Calculated properties

a Sr2ZnN2(001) [I4/mmm]/YOF(01-12) [R-3m] heterostructure, fit 2 was studied in r2SCAN+rVV10 with HSE06 band edges, where its valence offset (film less substrate) equals 4.05 eV and its conduction offset (film less substrate) equals -0.986 eV.